Simulation summary

the gas-phase dissociative ionization e⁻ + TeH(NMe2) → TeH + NMe2⁺ (rearranged) + 2 e⁻ was studied in B2GP-PLYP-D3(BJ)//ωB97X-D3(BJ) (remark: not checked against measurements), where its thermochemical threshold energy at 0 K equals 7.40 eV.

the gas-phase ion-pair formation e⁻ + TeH(NEt2) → TeH⁻ + NEt2⁺ (rearranged) + e⁻ was studied in r²SCAN-D4//ωB97X-D3(BJ) (remark: not checked against measurements), where its thermochemical threshold energy at 0 K equals 4.67 eV.

the gas-phase dissociative ionization e⁻ + SbH2(OtBu) → SbH(OtBu)⁺ + H + 2 e⁻ was studied in r²SCAN-D4//ωB97X-D3(BJ) (remark: not checked against measurements), where its thermochemical threshold energy at 0 K equals 10.06 eV.

the gas-phase dissociative ionization e⁻ + NbF5(NMe3) → NbF5⁺ + NMe3 + 2 e⁻ was studied in B2GP-PLYP-D3(BJ)//ωB97X-D3(BJ) (remark: not checked against measurements), where its thermochemical threshold energy at 0 K equals 14.63 eV.

the gas-phase dissociative electron attachment e⁻ + CoCp(CO)(CNMe) → CoCp(CO) + CNMe⁻ (as loosely held pieces) (CNMe: methyl isocyanide) was studied in B2GP-PLYP-D3(BJ)//ωB97X-D3(BJ) (remark: not checked against measurements; the double hybrid and the other functionals disagree), where its thermochemical threshold energy at 0 K equals 2.66 eV.

the gas-phase dissociative ionization e⁻ + SiI(NMe2)2 → SiI(NMe2) + NMe2⁺ (rearranged) + 2 e⁻ was studied in B2GP-PLYP-D3(BJ)//ωB97X-D3(BJ) (remark: not checked against measurements), where its thermochemical threshold energy at 0 K equals 7.79 eV.

Within r²SCAN-D4//ωB97X-D3(BJ), the gas-phase dissociative electron attachment e⁻ + PtCpMe3 → PtCpMe2 + CH3⁻ (remark: not checked against measurements) is found to have a thermochemical threshold energy at 0 K of 2.19 eV.

Within r²SCAN-D4//ωB97X-D3(BJ), the gas-phase dissociative electron attachment e⁻ + S(OiPr)2 → S(OiPr)⁻ + OiPr (remark: not checked against measurements) is found to have a thermochemical threshold energy at 0 K of 1.03 eV.